- Ni5ZrO10B2 in No. 26, neutral missing O atom (VO): r2SCAN+U net magnetic moment of the vacancy supercell relative to the pristine supercell 0.00 μ_B
- In8Bi8CaSr7Ba8O48 in No. 1, (010) facet: r2SCAN meta-GGA (remark: may be polar) γ_surf 1.08 J/m2